Crystal; Space group; Case; Theory; Remark; Result
WMoAl10; P312, trigonal; -1% strain applied along the [11-20] axis; DFT (PBE); -; density of states within about 0.4 eV of the Fermi level 0.189 states/eV per atom
Ta3NbS4Se4; P3m1, trigonal; -; PBE+D3(BJ); doubtful; density of states within about 0.4 eV of the Fermi level 0.653 states/eV per atom
LaZn3Si2; P6/mmm, hexagonal; relaxed from P63/mcm; DFT (PBEsol); -; "density of states within about 0.4 eV of the Fermi level 0.440 states/eV per atom; energy relative to the P6/mmm structure 2.72 meV/atom"
Ru2CoPtSi8; R-3m, rhombohedral; -; DFT (PBEsol); -; density of states within about 0.4 eV of the Fermi level 0.409 states/eV per atom
MoAl12; Im-3, cubic; -; DFT (PBEsol); -; density of states within about 0.4 eV of the Fermi level 0.321 states/eV per atom
WZrC2; P3m1, trigonal; -; DFT (PBE); -; density of states within about 0.4 eV of the Fermi level 0.355 states/eV per atom
CoCu2Ag3In6; P2/m; -; DFT (PBEsol); -; density of states within about 0.4 eV of the Fermi level 0.438 states/eV per atom
Ta5NbN6; R3, rhombohedral; external pressure of 3 GPa; DFT (PBEsol); -; density of states within about 0.4 eV of the Fermi level 0.252 states/eV per atom